[r²SCAN ΔSCF on r²SCAN+rVV10 geometries] trimethylsilylated α-cristobalite SiO2(101) (2.4 OSiMe3/nm², 2.4 OH/nm²), C atom (in C5H2F6O2; bonded to 3 F and C; one of 2 alike) of reacted hexafluoroacetylacetone (enol) (turned into C6H5F6O2 (with CH3 from the slab, on Si)), adsorption density 0.61 nm⁻² (remark: not checked against measurements; one of several forms of this termination; other products may be lower): C 1s core-level shift with respect to the C atom of gaseous hexafluoroacetylacetone that is bonded to 3 F and C and lies 1.32, 1.34, 1.35 and 1.54 Å from its heavy neighbours = -1.52 eV, initial-state part of the C 1s shift (relative to C bonded to 3 F and C in gaseous Hhfac, 1.32, 1.34, 1.35 and 1.54 Å from its heavy neighbours) = -1.03 eV, final-state (screening) part of the C 1s shift (relative to C bonded to 3 F and C in gaseous Hhfac, 1.32, 1.34, 1.35 and 1.54 Å from its heavy neighbours) = -0.49 eV